Computed values

the reaction CH3CC* → CH2CC* + H* on Ni/Si-terminated NiSi(111) by r2SCAN+rVV10//rev-vdW-DF2 (remark: the same calculation in rev-vdW-DF2 missed its lab check) -> activation barrier relative to the adsorbed reactant 0.65 eV
non-crystalline In–Ga–Zn oxide with [In]:[Ga]:[Zn] = 4:2:3, O atom (bonded to 2 In and 2 Zn at 1.94 to 2.21 Å), defect-free, quenched sample 5 by r²SCAN (remark: such values missed their lab check; a learned potential made the glass) -> ¹⁷O quadrupole coupling C_Q (eQV_zz/h) -2.59 MHz, EFG asymmetry parameter η 0.59
reaction [Ru(H<sub>2</sub>O)<sub>6</sub>]³⁺ + C<sub>3</sub>H<sub>4</sub>N<sub>2</sub> ⇌ [Ru(C<sub>3</sub>H<sub>4</sub>N<sub>2</sub>)(H<sub>2</sub>O)<sub>5</sub>]³⁺ + H<sub>2</sub>O in aqueous solution, ligand, in any protonation state: pyrazole by PBE0-D3(BJ)/SMD//B3LYP-D4 with no outer waters (remark: the same calculation in ωB97M-V/SMD missed its lab check; the method's mean absolute error on like measurements is 8.8 log units) -> log K for binding at 25 °C 11.3
reaction Mo(N(CH3)2)* + H* → Mo* + HN(CH3)2* on Si-terminated Mo5Si3(110) by rev-vdW-DF2 (remark: this method missed its lab check; only an estimate, as no saddle converged) -> activation energy E<sub>a</sub> (reference: reactants adsorbed separately) 1.66 eV
gaseous Hf(NMe2)4(py), py: pyridine by PBE0-D3(BJ) -> molecular dipole moment 5.09 D, highest occupied molecular orbital eigenvalue, ε<sub>HOMO</sub> -5.09 eV, computed HOMO–LUMO gap 3.57 eV, zero point energy 1090.2 kJ/mol, S°_298 725 J/(mol K), strongest IR band position (harmonic) 2939 cm⁻¹
clean Ru(0001) surface, surface Ru atom (bonded to 9 Ru, and to Cl and W of the adsorbate; 0.1 Å above the adsorbate-free surface's top heavy atom; one of 2 alike) beside intact adsorbed WCl5, coverage 0.99 per nm² by PBEsol ΔSCF on r2SCAN+rVV10 geometries (remark: its lab check passed, but had no case like this; at best metastable, as a reacted form is lower) -> E<sub>B</sub>(Ru 3d5/2) (E<sub>F</sub> = 0, calibrated to one experimental line) 279.82 eV, ΔBE(Ru 3d5/2) vs. the substrate peak -0.17 eV
O vacancy–F complex near the amorphous Al<sub>2</sub>O<sub>3</sub>/bixbyite In<sub>2</sub>O<sub>3</sub>(001) interface, 7.3 Å into the bixbyite In2O3 from interface 1 by HISS (remark: one site in one model; not checked against measurements) -> F binding energy at fixed charge state q = +1 (free-atom reference, positive = bound) 6.10 eV, energy gained by binding a free F atom with the Fermi level at the top of the valence band of bixbyite In<sub>2</sub>O<sub>3</sub> 2.75 eV, energy gain on capture of a neutral F atom from vacuum (Fermi level at the gap centre of In<sub>2</sub>O<sub>3</sub> in the bixbyite structure, positive if exothermic) 4.53 eV, E<sub>b</sub> vs. free F atom (E<sub>F</sub> = E<sub>c</sub> of bixbyite In<sub>2</sub>O<sub>3</sub>, > 0 if bound) 5.94 eV
wurtzite AlN with Mg on 6.25% of the cation sites and W on 2.08% of the cation sites, stress-free, one quasi-random Al44Mg3WN48 cell by r²SCAN (remark: the same calculation in r2SCAN+rVV10 missed its lab check) -> k<sub>t</sub>^2 8.0 %